Calculated properties

formula & functional & remark & activation barrier from the separately adsorbed reactants [eV] \\
\hline
reaction HI* + O* → OH* + I* on Al/Cu-terminated θ-CuAl2(101) & rev-vdW-DF2 & this method missed its lab check & 0.10 \\